DFT results

## Nb4N3 in R-3m, No. 166
r2SCAN-L results
N(E) within ~0.2 eV of E_F: 0.460 states/eV per atom

## Y3PdIn5 in P-62m, -1.5% uniaxial strain along [1-100]
r2SCAN+SOC results
N(E) within ~0.2 eV of E_F: 0.283 states/eV per atom
E_strain: 1.732 meV atom⁻¹
uniaxial normal stress (compression negative): -1.612 GPa

## ScNb2Al4 in I4/mmm, No. 139, constrained to the LuNb2Al4 lattice
GGA-PBEsol results
N(E) within ~0.2 eV of E_F: 0.490 states/eV per atom

## NbV2Ge6 in C222, No. 21
SOGGA results
N(E) within ~0.2 eV of E_F: 0.559 states/eV per atom

## Sc4Sb2PTe in P4/mmm
optB88-vdW results
N(E) within ~0.2 eV of E_F: 0.300 states/eV per atom

## Zr4Mo3 in I4/mmm, No. 139
WC results
N(E) within ~0.2 eV of E_F: 1.362 states/eV per atom

## Cu2ZnGeSTe3 in Cm, No. 8, (001) plane strained biaxially by -1.2%
r²SCAN results
N(E) within ~0.2 eV of E_F: 0.039 states/eV per atom
E_strain: 1.731 meV atom⁻¹
mean in-plane stress σ_∥ (positive = tensile): -0.917 GPa

## TiAu4 in C2/m
rMS-RPBEl results
N(E) within ~0.2 eV of E_F: 0.422 states/eV per atom

## MoPtAgAl in F-43m
LAK results
N(E) within ~0.2 eV of E_F: 0.577 states/eV per atom
Fermi velocity averaged over the Fermi surface: 2.635 10⁵ m/s
spin polarization ratio near the Fermi energy: 81.35 %
highest spin magnetic moment among all atomic sites: 1.594 μB

## Zr4N3 in Cmmm, No. 65, (001) plane strained biaxially by +2.4%
OFR2 results
N(E) within ~0.2 eV of E_F: 0.452 states/eV per atom

## Ca2Rh3Zn in R-3m, No. 166, ε = +2% along [0001], all other strain components zero
r²SCAN results
N(E) within ~0.2 eV of E_F: 0.850 states/eV per atom
E_strain: 3.973 meV atom⁻¹
uniaxial normal stress (compression negative): 3.600 GPa

## W2Nb2C3 in C2/m
LDA results
N(E) within ~0.2 eV of E_F: 0.415 states/eV per atom